## MgCa$_5$ (space group P4/mmm), (110) face, 5.6 Å film
HSE06 hybrid DFT results
work function: 2.7 eV

## ScTa2Ru (space group Immm), (010) surface, 9.0 Å film
HSE06 hybrid DFT results
work function: 4.5 eV

## AlYLaMg, (110) thin film, about 8 Å thick, with Ce for the outermost La
MVS results
remark: doubtful
work function: 3.6 eV

## Au$_4$Ta (space group I4/mmm), (110) face, 6.2 Å film
DFT (PBEsol) results
work function: 4.9 eV

## AgPdSr$_2$, (110) thin film, about 13 Å thick
DFT (PBEsol) results
work function: 2.5 eV

## InLa$_8$Mg$_2$ (space group C2/m), (001) face, 15.2 Å film
HSE06 hybrid DFT results
work function: 3.0 eV

## CrNbCN (space group R3m), (11-20) surface, 4.6 Å film
r2SCAN meta-GGA results
remark: doubtful
work function: 4.2 eV

## AuNb (space group Cmme), (100) face, 5.4 Å film
r²SCAN+D3(BJ) results
work function: 4.2 eV

## CuPd$_3$Fe (space group Cmcm), (010) face, 8.9 Å film
DFT (PBEsol) results
work function: 5.0 eV

## Bi$_5$SbS$_3$Te$_6$, Bi$_{S}^{0}$ defect (site 2 of 3) in a sheet, 30-atom cell
DFT (PBEsol) results
remark: doubtful
work function: 5.1 eV

## Sc3Te2S2 (space group C2/m), (010) surface, 9.4 Å film
HSE06 hybrid DFT results
work function: 3.9 eV

## PtIrGe$_2$ (space group P2$_1$/m), (001) face, 12.4 Å film
DFT (PBEsol) results
work function: 4.5 eV

## MgPdGa (space group P-62m), (10-10) surface, 14.9 Å film
r²SCAN+SOC results
work function: 4.3 eV

## Ru$_2$Ti$_3$ (space group P4/mmm), (101) face, 11.9 Å film
rMS-RPBEl results
work function: 3.6 eV

## Pt$_5$Ta (space group Cmmm), (010) face, 11.8 Å film
r2SCAN meta-GGA results
work function: 4.9 eV

## Al$_2$IrRu$_3$Ta$_2$ (space group P4mm), (110) face, 10.8 Å film
HSE06 hybrid DFT results
work function: 4.7 eV